Computed values

Q: What does r²SCAN give for UMoC2 [Pnma]?
A: The DOS at E_F with SOC is 0.76 per eV per atom.

Task: estimate the r²SCAN result for Nb₂Ni₂GeSi [Pmc2₁].
Answer: incompressibility 212 GPa

Q: What does r²SCAN give for the Y-Pd-Au compound Y₆Pd₅Au [Immm]?
A: The 400–700 nm absorption cross section per volume of a sphere in water in the small-particle limit is 33 μm²/μm³ and the 700–1350 nm absorption cross section per volume of a sphere in water in the small-particle limit is 8.8 μm²/μm³.

Task: estimate the r²SCAN result for the Mg-Cu-Ga compound MgCuGa₂ [Cmcm].
Answer: interband contribution to ε_2 at 0.5 eV 24, interband contribution to ε_2 at 0.75 eV 33, interband contribution to ε_2 at 1 eV 44, interband contribution to ε_2 at 1.25 eV 44, interband contribution to ε_2 at 1.5 eV 38 and interband contribution to ε_2 at 2 eV 32

Q: What does r²SCAN give for copper manganese scandium selenide (CuMnScSe₃) [P2₁/m] (remark: elastically unstable)?
A: The elastic constant C46 is 8.8 GPa.

Q: What does r²SCAN give for barium zinc neptunium oxide (Ba₃ZnNp₂O₉) [P3̄m1]?
A: The E(VB) − E(VB−1) in the spin channel of the valence-band maximum is 0.24 eV.

Experimentally, Re2O7 (P212121) has a formation enthalpy of -1240.1 kJ/mol, or -1.4281 eV/atom (298 K).
Task: estimate the r²SCAN+rVV10 result for rhenium(VII) oxide [P2₁2₁2₁].
Answer: formation energy per atom -1.65 eV atom⁻¹

Task: estimate the r²SCAN+rVV10 result for thallium copper iron telluride (Tl₂Cu₃FeTe₄) [C222].
Answer: Fe-projected spin moment magnitude from a calculation with spin-orbit coupling 3.33 μ_B

Task: estimate the r²SCAN+rVV10 result for thallium zinc indium selenide (TlZnInSe₃) [P2₁/m].
Answer: principal EFG component V_zz at the In site 5.93 ×10²¹ V/m², asymmetry parameter of the electric field gradient at In 0.23, magnitude of the In quadrupole coupling constant 111 MHz and highest zero-field quadrupole resonance frequency of the In nuclei 18.4 MHz

Q: What does r²SCAN give for ZrIr5P [P4/mmm]?
A: The 400–700 nm absorption cross section per volume of a sphere in water in the small-particle limit is 9.9 μm²/μm³ and the 700–1350 nm absorption cross section per volume of a sphere in water in the small-particle limit is 4.9 μm²/μm³.

Task: estimate the r²SCAN result for the Mn-Fe-Ga compound MnFe₂Ga₃ [Cmmm].
Answer: plasma frequency ω_p 2.86 eV, root-mean-square Fermi velocity 3.05 ×10⁵ m/s, product of resistivity and mean free path 20.0 ×10⁻¹⁶ Ω m², ω_p,min 2.57 eV, largest principal plasma frequency 3.07 eV and best-axis ρλ 18.2 ×10⁻¹⁶ Ω m²

Q: What does r²SCAN shifted to the HSE06 gap give for Hf2ON2 [P1]?
A: The photon energy hν at the 1 per micron onset of direct absorption is 3.74 eV, the theoretical excess of the optical onset over the energy gap is 0.61 eV, the photon energy hν at the 10 per micron onset of direct absorption is 4.24 eV, the direct optical absorption coefficient α at λ = 589 nm is 0.00 per μm and the limiting efficiency of a 0.5-micrometre-thick solar cell based on the direct absorption spectrum is 0.8 %.